Calculated properties

Compound; Symmetry; System; Functional; Remark; Result
Sc3VRu4(110) slab; P4/mmm; t_film = 10.9 Å; hybrid DFT (HSE06); doubtful: it includes the strain energy of another functional's geometry; E_surf 2.2 J/m^2
L12 Pt3Ag; Pm-3m; -; DFT (LDA); -; average DOS within approximately ±0.2 eV of the Fermi level 0.909 states/eV per atom
LaCu2P2(100) slab; I4/mmm; t_film = 11.6 Å; EV93; -; average DOS within approximately ±0.2 eV of the Fermi level 0.291 states/eV per atom
CuIn2S2Se2; C2; neutral vacant S site, 35-atom supercell, referenced to the pure elements; hybrid DFT (HSE06); doubtful: it includes the strain energy of another functional's geometry; E_form 0.0 eV
In3AsSb2; C2/m; Te on the Sb site (next to 5 In and 1 Sb), 1 of 8 replaced; optPBE-vdW; -; average DOS within approximately ±0.4 eV of the Fermi level 0.421 states/eV per atom
rhombohedral LaCuO3; -; -; vdW-DF; -; average DOS within approximately ±0.4 eV of the Fermi level 0.318 states/eV per atom
CaPtGa; P-6m2; neutral Pt antisite on the Ga site, 36-atom host supercell; r2SCAN+SOC; -; average DOS within approximately ±0.4 eV of the Fermi level 0.498 states/eV per atom
Ba4Mg3Ag; P4/mmm; Au on the Mg site (14-fold site), 1 of 12 replaced; hybrid DFT (HSE06); -; average DOS within approximately ±0.4 eV of the Fermi level 0.818 states/eV per atom
Cd7SnS2Se6; P1; neutral Se-on-S antisite (next to 6 Cd), 32-atom cell; r2SCAN+D3(BJ)-ATM; -; theoretical E_LUMO − E_HOMO 0.000 eV
Hf2Pd2Cu2InGa; P-4m2; -; DFT (r2SCAN); -; average DOS within approximately ±0.4 eV of the Fermi level 0.359 states/eV per atom
YbCd2; P63/mmc; (10-10) surface, 15.4 Å film; optPBE-vdW; doubtful: it includes the strain energy of another functional's geometry; E_surf 0.7 J/m^2
Cd3Hg3S4Se2; P3m1; I on the Se site (next to 4 Cd), 1 of 6 replaced; hybrid DFT (HSE06); -; "theoretical largest energy gap near the Fermi level 0.447 eV; theoretical E_LUMO − E_HOMO 0.000 eV"
Sn3Te4; R-3m; neutral Te antisite on the Sn site (site 2 of 2), 28-atom cell, Sn-rich growth conditions; vdW-DF2; doubtful; E_form 1.0 eV
TaAsTe; Immm; (001) surface, 19.3 Å film; DFT (PBEsol); -; E_surf 1.3 J/m^2
Zr5Zn; P4/mmm; -; DFT (r2SCAN); -; average DOS within approximately ±0.4 eV of the Fermi level 1.128 states/eV per atom
calcium pyroselenite (CaSe2O5); C2/c; (001) face, t_film = 10.7 Å; BEEF-vdW; doubtful: it includes the strain energy of another functional's geometry; E_surf 0.3 J/m^2